With DFT-PBE, we obtain for TaIrB2 (Pnma) a crystallographic density D<sub>x</sub> of 14.93 g/cm3, a formation energy ΔE<sub>cp</sub> relative to the most competing phases of 88 meV/atom, a cohesive energy of 7.48 eV/atom and a Fermi-level density of states of 0.45 per eV per atom.
Calculations on ReCeB<sub>2</sub> (Pnma) with DFT-r2SCAN yield a crystallographic density D<sub>x</sub> of 11.08 g/cm3, a formation energy ΔE<sub>cp</sub> relative to the most competing phases of 26 meV/atom, a cohesive energy of 6.46 eV/atom and a Fermi-level density of states of 0.74 per eV per atom.